## bare W(110), MoCl5 adsorbed on a full inhibitor layer of trimethylamine (bound by NMe3 → C3H8N* + ½ H2; 3.4 per nm²), less one molecule per cell,, 1.48 nm² cell
r2SCAN+rVV10 results
remark: not checked against measurements
molecular adsorption energy (negative if bound): -4.70 eV

## Ru (0001), bare, (dimethylamino)trimethylsilane adsorbed, 1.01 nm² of surface per supercell
RPBE//r2SCAN+rVV10 results
remark: not checked against measurements
molecular adsorption energy (negative if bound): 0.72 eV

## a-Al2O3 (7.2 OH/nm²), MoO2Cl2 adsorbed on a full inhibitor layer of ethanethiol (bound by EtSH + OH* → C2H5S* + H2O; 4.5 per nm²), 1.11 nm² of surface per supercell
r2SCAN+rVV10 results
remark: not checked against measurements; one patch of a glass that a learned potential made; the slab has a lower form
molecular adsorption energy (negative if bound): -1.00 eV

## amorphous Si3N4 with 4.3 NH2 and 4.3 NH per 100 Å² of surface, hydridodimethylaluminium adsorbed, 1.16 nm² of surface per supercell
r2SCAN+rVV10 results
remark: not checked against measurements; one patch of a glass that a learned potential made; the slab has a lower form
molecular adsorption energy (negative if bound): -1.87 eV

## a-HfO2 (6.7 OH/nm²), tetrakis(tert-butoxo)hafnium adsorbed on a full inhibitor layer of trimethoxy(propyl)silane (bound by Si(nPr)(OMe)3 + H* → SiC5H13O2* + CH4O; 2.5 per nm²), 1.19 nm² of surface per supercell
HSE06-D3(BJ)//r2SCAN+rVV10 results
remark: not checked against measurements; crowded by its periodic images; one patch of a glass that a learned potential made
molecular adsorption energy (negative if bound): -0.95 eV

## bare Mo(110), MoCl5 adsorbed on a full inhibitor layer of 3-hexyne (bound by hexyne → C6H9* + ½ H2; 3.3 per nm²), less one molecule per cell,, 1.54 nm² cell
r2SCAN+rVV10 results
remark: not checked against measurements
molecular adsorption energy (negative if bound): -5.07 eV

## a-SiO2 (4.1 OH/nm²), tricarbonyl(1,3-cyclohexadiene)ruthenium adsorbed on a full inhibitor layer of (dimethylamino)trimethylsilane (bound by SiMe3(NMe2) + H* → SiC3H9* + C2H7N; 2.8 per nm²), less one molecule per cell,, 1.45 nm² of surface per supercell
r2SCAN+rVV10 results
remark: not checked against measurements; one patch of a glass that a learned potential made; the slab has a lower form
molecular adsorption energy (negative if bound): -0.69 eV

## Cu (111), bare, tricarbonyl(trimethylenemethane)ruthenium adsorbed on a full inhibitor layer of aniline (bound by aniline → C6H6N* + ½ H2; 5.4 per nm²), less one molecule per cell,, 1.48 nm² of surface per supercell
optB88-vdW//r2SCAN+rVV10 results
remark: not checked against measurements
molecular adsorption energy (negative if bound): -0.64 eV